First-principles data

r2SCAN+rVV10 with HSE06 band edges predicts that the Zn3P2(100) (P4_2/nmc)/MoO3(100) (Pnma) interface has a valence band offset E_v(Zn3P2) − E_v(MoO3) of 2.80 eV and a conduction band offset E_c(Zn3P2) − E_c(MoO3) of 0.769 eV. HSE06 + SOC predicts that Al0.375Ga0.625N/Al0.625Ga0.375N on GaN(0001) has a conduction band offset E_c(Al0.625Ga0.375N) − E_c(Al0.375Ga0.625N) of 0.309 eV, a calculated bandgap of Al0.375Ga0.625N of 3.88 eV and a calculated bandgap of Al0.625Ga0.375N of 4.31 eV. r2SCAN+rVV10 predicts that Au(111) (Fm-3m)/MgTi2O5(001) (Cmcm) has a shortest distance across the interface of 2.46 Å and an interfacial dipole energy of 1.27 eV. r2SCAN+rVV10 with HSE06 band edges gives I4/mcm Ta5Si3(101) on Fm-3m Rb2Se(111) (remark: this method failed a lab check: a barrier's change between two metals on one substrate) an n-type barrier height of 0.174 eV and a p-type barrier height of 2.46 eV. r2SCAN+rVV10 predicts that P-31c Ti3O(0001) on P63/mmc MoSe2(0001) (remark: this method failed a lab check: work of separation) has a work per unit area to separate the interface into two free surfaces of 1.70 J/m². HSE06 + SOC gives the Zn0.6875Hg0.3125Se/Cd0.375Zn0.625Se interface on Cd0.375Zn0.625Se(001) a conduction band offset E_c(Cd0.375Zn0.625Se) − E_c(Zn0.6875Hg0.3125Se) of 0.352 eV, a valence band offset E_v(Zn0.6875Hg0.3125Se) − E_v(Cd0.375Zn0.625Se) of 0.224 eV, a calculated bandgap of Zn0.6875Hg0.3125Se of 1.28 eV and a calculated bandgap of Cd0.375Zn0.625Se of 1.85 eV. r2SCAN+rVV10 gives Zr2InN(0001) (P6_3/mmc)/BaAu2O4(110) (I4_1/a) a shortest distance across the interface of 2.06 Å and an interfacial dipole energy of -0.0354 eV. r2SCAN+rVV10 with HSE06 band edges gives a film of Pt(110) (Fm-3m) on CaZn2P2(0001) (P-3m1) (remark: this method failed a lab check: a barrier's change between two metals on one substrate) an n-type barrier height of 1.02 eV and a p-type barrier height of 0.474 eV. r2SCAN+rVV10 with HSE06 band edges predicts that P-6m2 MoP(10-10) on Fm-3m Mg2Ge(111) (remark: this method failed a lab check: a barrier's change between two metals on one substrate) has an n-type barrier height of 0.413 eV and a p-type barrier height of 0.00790 eV. r2SCAN+rVV10 with HSE06 band edges gives the CuAlSe2(110) (I-42d)/TlCl(110) (Pm-3m) interface, fit 2 a valence band offset E_v(CuAlSe2) − E_v(TlCl) of 1.31 eV and a conduction band offset E_c(CuAlSe2) − E_c(TlCl) of 1.35 eV. r2SCAN+rVV10 predicts that Pd2Ge(10-10) (P-62m)/HfZrO4(101) (P-1) [baddeleyite (-101)] has a shortest distance across the interface of 1.83 Å and an interfacial dipole energy of 0.740 eV. r2SCAN+rVV10 predicts that Co2MnSn(111) (Fm-3m)/CoSi2(111) (Fm-3m) has a work per unit area to separate the interface into two free surfaces of 4.10 J/m², a shortest distance across the interface of 2.23 Å and a work function difference (Co2MnSn minus CoSi2) of -0.969 eV. r2SCAN+rVV10 gives Fm-3m Rb2O(110) on I-42d CuInS2(110) a work per unit area to separate the interface into two free surfaces of 1.01 J/m², a shortest distance across the interface of 1.98 Å and an interfacial dipole energy of -2.10 eV. r2SCAN+rVV10 gives GaSb(110) (F-43m)/InAs(110) (F-43m), fit 2 a work per unit area to separate the interface into two free surfaces of 0.802 J/m², a shortest distance across the interface of 2.49 Å and an interfacial dipole energy of 0.0284 eV. dielectric-dependent PBE0 predicts that amorphous SrO on top of 4H-SiC (remark: a learned potential made the glass) has a calculated band gap of the dielectric of 4.12 eV. DFT (r2SCAN) gives EuRuSi2 (#11) an energy liberated by reaction with solid Al of 0.49 eV per Al atom and a first-stage gravimetric Al uptake capacity of 17.5 %.